First-principles data

We ran r2SCAN+rVV10 on RbCaBr3 (Pnma) and found that its bulk elastic modulus is 20 GPa.